{"formula": "amorphous In-Zn-O with In:Zn = 5:1", "case": "O atom (bonded to 3 In at 2.12 to 2.16 Å), defect-free, quenched sample 3", "xc": "HSE06 on r2SCAN geometries", "remark": "such values missed their lab check; a learned potential made the glass", "¹⁷O quadrupolar coupling constant C_Q [MHz]": 2.72}
{"formula": "amorphous Ga-Zn-O with Ga:Zn = 1:1", "case": "O atom (bonded to 1 Ga and 2 Zn; 2.68 Å from the defect) at interstitial H (charge -1; as H on metal; nearest metals Zn at 1.6 Å, Zn at 1.8 Å, Ga at 2.8 Å, Zn at 2.9 Å and Zn at 2.9 Å)", "xc": "HSE06 on r2SCAN geometries", "remark": "such values missed their lab check; a learned potential made the glass; usually not the lowest form at this charge", "¹⁷O quadrupolar coupling constant C_Q [MHz]": 3.42}